Calculated properties

We ran HSE06 on RbBi₂F₇ [P3̄m1] and found that its ΔEf is -2.5 eV/atom.
When Th3SiN [Pnma] is calculated with r2SCAN, the net magnetic moment μ is 0.0 μB per atom.
We ran r2SCAN+rVV10 on cubic Cs3Sb [Fm-3m] and found that its modulus of elasticity in shear is 5.8 GPa and its Young's modulus of elasticity is 15.1 GPa.
When Hf₂PdSb₃ [P4̄m2] is calculated with r2SCAN, the net magnetic moment μ is 0.0 μB per atom.
When Ba₃Cd₂Sb₂Te₂ [P3̄m1] is calculated with r2SCAN+rVV10, the volume is 37 Å³ per atom.
When LuIrSn [P6̄2m] is calculated with r2SCAN, the net magnetic moment μ is 0.0 μB per atom.
We ran r2SCAN on Sc(CN2)F [P2/m] and found that its modulus of elasticity in shear is 27 GPa and its Young's modulus of elasticity is 71 GPa.
We ran r2SCAN on BaPtPbF [P4/nmm] and found that its volume is 24 Å³ per atom.
We ran r2SCAN+rVV10 on B₃AsO₆ [P31m] and found that its net magnetic moment μ is 0.0 μB per atom.
When Ba₃Ir₄Sn₄ [I4̄3m] is calculated with r2SCAN, the theoretical density is 9.80 g/cc, the energy above the convex hull of competing phases is -20 meV atom⁻¹, the cohesive energy (E_coh) is 4.88 eV/atom and the total DOS at the Fermi energy is 0.64 per eV per atom.
We ran r2SCAN+rVV10 on LiBe₂(BO₃)F₂ [P1] and found that its theoretical density is 2.38 g/cc, its energy above the convex hull of competing phases is 49 meV atom⁻¹ and its cohesive energy (E_coh) is 5.91 eV/atom.
When Ca4Hg3Fe2O10 [R-3m] is calculated with r2SCAN+U, the calculated energy band gap is 1.9 eV.
We ran r2SCAN on LaFe₄Co₈ [I4/mmm] and found that its max. atomic moment is 2.94 μB, its saturation magnetic polarisation Js is 1.72 T, its absolute value of the spin polarization at EF is 69 % and its energy of the lowest non-ferromagnetic order relative to the ferromagnetic state is 220 meV per magnetic atom.
We ran HSE06 on Pb₂ZnWO₆ [R3] and found that its calculated smallest direct gap is 3.94 eV.
When LiMn₂AsTe [P4/nmm] is calculated with r2SCAN+rVV10, the volume is 22 Å³ per atom.
When LuAuSe2 [P2/c] is calculated with HSE06, the calculated smallest direct gap is 2.36 eV.
We ran r2SCAN+U on NaFeRhO₄ [Pc] and found that its theoretical density is 4.62 g/cc.
We ran HSE06 on Ba₂CaUO₆ [R3̄] and found that its calculated smallest direct gap is 4.14 eV.
When TaRu₃C [Pm3̄m] is calculated with PBE, the net magnetic moment μ is 0.0 μB per atom.
We ran r2SCAN on FrCuF₃ [C2/c] (remark: the magnetic order is undecided) and found that its max. atomic moment is 0.75 μB, its saturation magnetic polarisation Js is 0.12 T and its energy of the lowest non-ferromagnetic order relative to the ferromagnetic state is 0.0 meV per magnetic atom.
When Li₆TiI₈ [Fm3̄m] is calculated with r2SCAN (remark: the magnetic order is undecided), the net magnetic moment μ is 0.0 μB per atom.
When BaPdP₂ [Cmcm] is calculated with PBEsol, the ΔEf is -0.6 eV/atom.
When LiGdPdPb₆ [R3m] is calculated with r2SCAN, the theoretical density is 9.62 g/cc, the energy above the convex hull of competing phases is 166 meV atom⁻¹, the cohesive energy (E_coh) is 3.12 eV/atom and the total DOS at the Fermi energy is 0.58 per eV per atom.
We ran HSE06 on wurtz-stannite Li₂CdSnS₄ and found that its net magnetic moment μ is 0.0 μB per atom.